DFT results

shorted metal-ferroelectric-metal structure of Pca2_1 Hf₀.₅Zr₀.₅O₂(001) with Mo(110) as top and bottom electrodes, 8 cation planes thick, ordered alloy, bcc Mo strained to fit the film, abrupt single-domain model, polarization counted from cubic fluorite, with 1/2 O removed and 1/2 F added for each outermost cation at its top interface, polarized away from the top interface, at the interface that the polarization points away from | r2SCAN+rVV10 (remark: not checked against measurements) | interfacial Hf–Mo contact density (Hf in the film, Mo in the electrode) 12.6 per nm² | closest Hf(film)···Mo(electrode) contact 3.06 Å | average Hf(film)–Mo(electrode) bond length 3.46 Å | interfacial Zr–Mo contact density (Zr in the film, Mo in the electrode) 12.6 per nm² | closest Zr(film)···Mo(electrode) contact 3.10 Å | average Zr(film)–Mo(electrode) bond length 3.43 Å